Calculated properties

Sr3CaMg2Se6 (C2) / GGA-PBEsol (remark: doubtful: the cell and its end members may not have kept one structure) / energy of mixing from Ca2MgSe3 and Sr2MgSe3 in the Immm structure: 4.300 meV/atom